Calculated properties

Compound; Symmetry; Functional; Volume [Å³/atom]
Mg2PbCl6; P-31m; HSE06; 25.4
Rb2NbBr2I4; C2/m; SevenNet-0 (machine-learned potential); 42.3